Simulation summary

- AlGa₄ScP₆ in No. 156: r2SCAN wavenumber of the lowest-lying optical phonon at the Brillouin zone centre (negative if imaginary) 29.22 cm-1, ⟨ε∞⟩ 9.028, n_avg (long-wavelength limit, mean over directions) 3.005, birefringence (ne − no) 0.007
- Cu₂RbSc₃O₆ in No. 12: AK13 (remark: doubtful) hole effective mass mh* harmonically averaged over directions 2.358 m₀